## monoclinic hafnium(IV) oxide, yttrium replacing hafnium adjacent to zirconium replacing hafnium (Y_Hf–Zr_Hf), charge 0, spin 1/2, about C1 symmetry, nucleus: O with 3 Hf at 2.04 to 2.16 Å, 2.74 Å from the atom with the most spin
PBEsol on HSE06 geometries results
isotropic hyperfine interaction with the oxygen-17 nucleus: -6.45 MHz
anisotropic ¹⁷O hyperfine coupling constant b (A∥ = a + 2b): -13.8 MHz
quadrupolar coupling constant χ of oxygen-17: -1.35 MHz
spin density integrated over the atom's Voronoi cell: 0.089 electrons

## theta-aluminum(III) oxide, aluminum vacancy adjacent to a hydrogen interstitial defect (V_Al–H_i), charge +1, spin 3/2, on the Al site with 4 O at a mean 1.77 Å, about Cs symmetry, nucleus: O with 3 Al at 1.80 to 1.94 Å, 4.76 Å from the atom with the most spin, mean of 2 alike
PBEsol on HSE06 geometries results
isotropic hyperfine interaction with the oxygen-17 nucleus: -7.07 MHz
anisotropic ¹⁷O hyperfine coupling constant b (A∥ = a + 2b): -20.2 MHz
quadrupolar coupling constant χ of oxygen-17: -4.31 MHz
spin density integrated over the atom's Voronoi cell: 0.384 electrons